First-principles data

Formula; Space group; System; Theory; Remark; Result
tetragonal Ti2SiBiTe2; P-4m2; -; DFT (LDA); -; lowest zone-center optical phonon frequency (negative if imaginary) 69.31 cm^-1
orthorhombic RuF2Cl2; Cmmm; -; rVV10; not the ground state; "arithmetic mean of the Voigt and Reuss shear moduli 13.96 GPa; E_VRH 35.37 GPa; largest on-site spin moment 1.200 μB; Poisson's ratio (Voigt–Reuss–Hill average) 0.267"
Ge7Se6Te; C2/m; -; DFT (LDA); doubtful: it includes the strain energy of another functional's geometry; formation energy -0.20 eV per atom
rhombohedral AlZnLiBa; R3m; -; DFT-HSE06; -; calculated band gap E_g 0.00 eV
tetragonal CoRhSr2N; P4/mmm; -; DFT-PBEsol; -; bulk modulus B_0 70 GPa
triclinic C10H5ClS3; P-1; -; r²SCAN+D3(BJ); -; calculated band gap E_g 1.12 eV
Br; Cmce; at 4 GPa; rVV10; -; average electron effective mass 0.96 m₀
Ni3Sb2; Ibam; on the lattice of Pd3Sb2; DFT-HSE06; -; calculated band gap E_g 0.00 eV